DFT results

With DFT-r2SCAN, we obtain for Hf2PtZn (Amm2) a principal component of the electric field gradient at the zinc site of 4.97 ×10²¹ V/m², an EFG asymmetry parameter η at the Zn site of 0.21, a Zn quadrupolar coupling magnitude of 14.7 MHz and a highest Zn NQR frequency of 4.36 MHz.
Calculations on Sc3PTe (P21/m) with DFT-r2SCAN yield a principal component of the electric field gradient at the phosphorus site of 1.81 ×10²¹ V/m², an EFG asymmetry parameter η at the P site of 0.34, a principal component of the electric field gradient at the tellurium site of 11.2 ×10²¹ V/m² and an EFG asymmetry parameter η at the Te site of 0.33.
Calculations on CsScVF₆ (#74) with r²SCAN+U yield a principal component of the electric field gradient at the cesium site of -1.58 ×10²¹ V/m², an EFG asymmetry parameter η at the Cs site of 0.88, a Cs quadrupolar coupling magnitude of 0.131 MHz, a highest Cs NQR frequency of 0.026 MHz, a principal component of the electric field gradient at the scandium site of 2.63 ×10²¹ V/m² and an EFG asymmetry parameter η at the Sc site of 0.37.
With DFT-r2SCAN, we obtain for AcAl₃(BO₃)₄ (#155) a principal component of the electric field gradient at the aluminum site of 0.55 ×10²¹ V/m², an EFG asymmetry parameter η at the Al site of 0.04, an Al quadrupolar coupling magnitude of 1.96 MHz, a highest Al NQR frequency of 0.587 MHz, a principal component of the electric field gradient at the actinium site of -18.0 ×10²¹ V/m² and an EFG asymmetry parameter η at the Ac site of 0.00.
Calculations on Sc₃Mg₃Pd₂Au (#189) with DFT-r2SCAN yield a principal component of the electric field gradient at the scandium site of 1.18 ×10²¹ V/m², an EFG asymmetry parameter η at the Sc site of 0.38, a Sc quadrupolar coupling magnitude of 6.28 MHz, a highest Sc NQR frequency of 1.33 MHz, a principal component of the electric field gradient at the magnesium site of -0.37 ×10²¹ V/m² and an EFG asymmetry parameter η at the Mg site of 0.82.
Calculations on ZrPd₅Al (#123) with DFT-r2SCAN yield a principal component of the electric field gradient at the zirconium site of -1.85 ×10²¹ V/m², an EFG asymmetry parameter η at the Zr site of 0.00, a Zr quadrupolar coupling magnitude of 7.89 MHz, a highest Zr NQR frequency of 2.37 MHz, a principal component of the electric field gradient at the aluminum site of -0.27 ×10²¹ V/m² and an EFG asymmetry parameter η at the Al site of 0.00.
Calculations on BaAgAl₆ (#123) with DFT-r2SCAN yield a principal component of the electric field gradient at the barium site of 3.81 ×10²¹ V/m², an EFG asymmetry parameter η at the Ba site of 0.00, a Ba quadrupolar coupling magnitude of 21.7 MHz, a highest Ba NQR frequency of 10.9 MHz, a principal component of the electric field gradient at the silver site of 2.83 ×10²¹ V/m² and an EFG asymmetry parameter η at the Ag site of 0.00.
Calculations on Rb₃Bi₃UTe₈ (#166) with r²SCAN+rVV10 yield a principal component of the electric field gradient at the rubidium site of -3.22 ×10²¹ V/m², an EFG asymmetry parameter η at the Rb site of 0.39, a Rb quadrupolar coupling magnitude of 10.4 MHz, a highest Rb NQR frequency of 5.32 MHz, a principal component of the electric field gradient at the bismuth site of 9.08 ×10²¹ V/m² and an EFG asymmetry parameter η at the Bi site of 0.59.
With DFT-r2SCAN, we obtain for Y(SeO₄)Cl (#12) a principal component of the electric field gradient at the yttrium site of 0.99 ×10²¹ V/m², an EFG asymmetry parameter η at the Y site of 0.02, a principal component of the electric field gradient at the selenium site of -3.91 ×10²¹ V/m², an EFG asymmetry parameter η at the Se site of 0.97, a principal component of the electric field gradient at the chlorine site of 4.60 ×10²¹ V/m² and an EFG asymmetry parameter η at the Cl site of 0.61.
With r²SCAN+rVV10, we obtain for C₁₃H₈N₃O₇Re (#2) a principal component of the electric field gradient at the rhenium site of 10.8 ×10²¹ V/m², an EFG asymmetry parameter η at the Re site of 0.30, a Re quadrupolar coupling magnitude of 506 MHz and a highest Re NQR frequency of 149 MHz.
With DFT-r2SCAN, we obtain for Ca₄Pd₃Ag (#25) a principal component of the electric field gradient at the silver site of 7.56 ×10²¹ V/m² and an EFG asymmetry parameter η at the Ag site of 0.39.
Calculations on CoV3S6 (P6322) with DFT-r2SCAN yield a principal component of the electric field gradient at the cobalt site of 5.05 ×10²¹ V/m², an EFG asymmetry parameter η at the Co site of 0.24, a Co quadrupolar coupling magnitude of 51.3 MHz, a highest Co NQR frequency of 10.9 MHz, a principal component of the electric field gradient at the sulfur site of 3.27 ×10²¹ V/m² and an EFG asymmetry parameter η at the S site of 0.81.
With DFT-r2SCAN, we obtain for Hf4NiRh (I422) a principal component of the electric field gradient at the hafnium site of 17.2 ×10²¹ V/m², an EFG asymmetry parameter η at the Hf site of 0.95, a Hf quadrupolar coupling magnitude of 1405 MHz, a highest Hf NQR frequency of 272 MHz, a principal component of the electric field gradient at the rhodium site of -6.12 ×10²¹ V/m² and an EFG asymmetry parameter η at the Rh site of 0.00.
Calculations on Ba₂LaPaS₆ (#14) with r²SCAN+rVV10 yield a principal component of the electric field gradient at the barium site of -5.24 ×10²¹ V/m², an EFG asymmetry parameter η at the Ba site of 0.26, a Ba quadrupolar coupling magnitude of 29.9 MHz, a highest Ba NQR frequency of 15.1 MHz, a principal component of the electric field gradient at the lanthanum site of -1.79 ×10²¹ V/m² and an EFG asymmetry parameter η at the La site of 0.87.
With DFT-r2SCAN, we obtain for Ba₃CaSb₂O₆ (#164) a principal component of the electric field gradient at the calcium site of -0.57 ×10²¹ V/m², an EFG asymmetry parameter η at the Ca site of 0.00, a Ca quadrupolar coupling magnitude of 0.561 MHz, a highest Ca NQR frequency of 0.120 MHz, a principal component of the electric field gradient at the antimony site of -20.8 ×10²¹ V/m² and an EFG asymmetry parameter η at the Sb site of 0.00.
With r²SCAN+rVV10, we obtain for Ag₂MnSiSe₄ (#121) a principal component of the electric field gradient at the silver site of -4.97 ×10²¹ V/m², an EFG asymmetry parameter η at the Ag site of 0.01, a principal component of the electric field gradient at the manganese site of 4.29 ×10²¹ V/m², an EFG asymmetry parameter η at the Mn site of 0.00, a Mn quadrupolar coupling magnitude of 34.2 MHz and a highest Mn NQR frequency of 10.3 MHz.